At the r²SCAN level, C_i at the asymmetric Σ27 GB of fcc Ir, (1 -4 1)/(-11 -4 5), θ = 35.4° (site at rank 18 of 148 in descending stability according to a machine-learned interatomic potential, solute atoms per area 1.06 nm⁻²) shows a nearest-neighbour C–Ir spacing (minimum) of 1.93 Å, a net Bader charge of the C solute atom of -0.51 e and a V_Vor of solute C of 11.1 Å³.